Calculated properties

r²SCAN, of the electrons alone, at long wavelengths run on Zr₂O₃(TeO₃) [No. 4] finished: birefringence = 0.068, refractive index = 2.230
r²SCAN run on NaCaLaWO6 [P21] finished: volume = 13 Å³/atom
HSE06+D3 run on CdGeN2 [I-42d] finished: magnetic moment = 0.0 μB/atom
r²SCAN+U+rVV10 run on (103) CuMg(OH)₄ surface [No. 14] (remark: perhaps lowered by a distortion) finished: surface energy = 0.5 J/m2
r²SCAN run on Zr₃Pt₃In₂Sb [No. 44], neutral In vacancy, In-rich finished: formation energy = 2.9 eV
r²SCAN run on (0001) Hf₂Zr₃N₆ surface [No. 164] finished: surface energy = 0.7 J/m2
r²SCAN run on HgZn4Ga16Ge3As24 [P2] finished: bulk modulus = 70 GPa
r²SCAN run on Cs₄KCuO₃ [No. 71] finished: density = 4.46 g/cm³, energy above competing phases = 61 meV/atom, cohesive energy = 2.87 eV/atom